crystal, space group, case, functional, remark, result
WVO4, "Cmmm, #65", -, MACE-MPA-0 (machine-learned potential), doubtful: it relaxed to a cell whose proportions differ from the given one's by over 8%, bulk modulus 186 GPa
InGa5N6, "P1, #1", "neutral missing gallium atom (VGa) (site 4 of 5), 24-atom cell, from the pure elements", DFT (r2SCAN), -, E_f 7.14 eV
ZrTiCoSi2, "I-4m2, #119", "(100) surface, 3.8 Å film", DFT (PBE), -, vacuum work function 3.68 eV
Cd2Zn3S4Se, "R3m, #160", -, Stillinger-Weber (force field), without LO-TO splitting, ω_max(Γ) 449 cm⁻¹
orthorhombic Bi2Se3, "Pnma, #62", "(100) surface, 17.5 Å film", PET-OMAD-S (machine-learned potential), -, surface energy per unit area 0.13 J/m2
NbWSe2Te2, P-6m2, "Cr substituting for W, 1 in 4", MACE-MPA-0 (machine-learned potential), doubtful: it includes the strain energy of another functional's geometry, ΔE_sub 0.69 eV
InAl2As2Sb, "Imm2, #44", -, DFT (PBEsol), -, V/N 26.4 A^3/atom
ferroelectric LiTaO3, -, "neutral missing tantalum atom (VTa), 40-atom cell", WC, -, total spin moment per cell 5 μ_B; max. atomic spin moment ms 0.945 μ_B
Pb2HfTiO6, "P4mm, #99", "antimony-for-lead substitution (SbPb), 1 in 8", optB88-vdW, doubtful: it includes the strain energy of another functional's geometry, ΔE_sub 1.93 eV
AuAg, "R-3m, #166", "(11-20) surface, 7.2 Å film", PET-MAD-S 1.6 (machine-learned potential), -, surface energy per unit area 1.11 J/m2
Na3CuO2, "Ibam, #72", "neutral missing sodium atom (VNa) (4-fold site), 24-atom cell, from the pure elements", DFT (PBEsol), -, E_f 1.43 eV
Heusler LiPd2Ge, -, "(110) surface, 8.5 Å film", DFT (PBE), -, mean density of states in a window of roughly ±0.2 eV centred on EF 0.385 states/eV per atom
ZnS, Cm, -, DFT (PBEsol), -, lattice constant a 6.559 Å; cell parameter along the b axis 3.787 Å; unit cell dimension c 15.64 Å
KCu4S3, P4/mmm, "neutral H interstitial, 32-atom cell, from the pure elements", WC, doubtful: it includes the strain energy of another functional's geometry, E_f 0.44 eV
La2HfTiO7, Imma, -, DFT (PBE), -, E_form -3.43 eV atom⁻¹
PdNiSi2, -, "(010) film, about 11 Å thick (on the ordered crystal's own axes), with Ge for the outermost Si", DFT (PBEsol), -, ⟨dNN⟩ 2.358 Å; geometric thickness (center to center of the outermost atoms) 9.976 Å; nearest-neighbour distance from a substitution site to the rest of the slab 2.361 Å
Mg3STe2, "P3m1, #156", "(11-20) surface, 8.7 Å film", DFT (PBEsol), -, surface energy per unit area 0.34 J/m2
NbMoReS6, "Cm, #8", -, DFT (PBE), -, electron effective mass m* 0.83 m_0
wolframite-type ZnWO4, -, "chlorine-for-oxygen substitution (ClO) (2-fold site), 1 in 16", DFT (PBEsol), -, total spin moment per cell 1 μ_B; max. atomic spin moment ms 0.282 μ_B
CdZn3O4, "P3m1, #156", "neutral missing cadmium atom (VCd), 32-atom cell, from the pure elements", DFT (PBE), -, E_f 4.22 eV
Zr3Si3N8, "R3, #146", "neutral copper at an interstitial site (Cu_i), 28-atom cell, from the pure elements", DFT (LDA), doubtful: it includes the strain energy of another functional's geometry, E_f 2.86 eV
HfReS2Se2, P-6m2, "As substituting for S, 1 in 8", PBE+D3(BJ), -, lattice constant a 3.420 Å; unit cell dimension c 12.21 Å; mean distance between the dopant and its 3 nearest neighbours 2.608 Å; relative change in volume per atom 0.242 %
SiO2, -, "(001) film, about 8 Å thick, with Ge for the outermost Si", hybrid DFT (HSE06), -, calculated energy gap 2.86 eV
Nb4NiSn, "P4/mcc, #124", -, DFT (PBEsol), -, mean density of states in a window of roughly ±0.4 eV centred on EF 0.933 states/eV per atom
orthorhombic perovskite BaZrS3, -, "(100) surface, 14.2 Å film", HSE06@PBE, -, electron affinity 4.15 eV
YScAl2N4, "I-4m2, #119", -, DFT (LDA), -, harmonic mean of the directional hole effective masses 0.443 m_0; highest zone-center phonon frequency of the computed cell 687.6 cm⁻¹
δ-HfN, -, -, DFT (PBE), -, mean density of states in a window of roughly ±0.4 eV centred on EF 0.288 states/eV per atom
tetragonal WSi2, I4/mmm, "neutral Si vacancy, 27-atom cell", DFT (PBEsol), -, mean density of states in a window of roughly ±0.4 eV centred on EF 0.331 states/eV per atom
WMo, "P21/m, #11", "(001) surface, 20.7 Å film", DFT (PBE), -, mean density of states in a window of roughly ±0.2 eV centred on EF 0.628 states/eV per atom
Pd2GeSi, "Pmn21, #31", "(100) surface, 7.0 Å film", DFT (LDA), -, vacuum work function 4.84 eV
MoSeTe, P-6m2, "Br substituting for Se, 1 in 8", DFT (PBE), "doubtful: the moment doesn't fit the electron count, so bands are partly filled on this k-mesh", total spin moment per cell 0.561 μ_B; max. atomic spin moment ms 0.205 μ_B
InGaAl2N4, "P-42m, #111", "neutral missing indium atom (VIn), 64-atom cell", r2SCAN+rVV10, -, calculated largest gap near EF 0.924 eV; calculated energy separation between the highest filled and lowest empty states 0.744 eV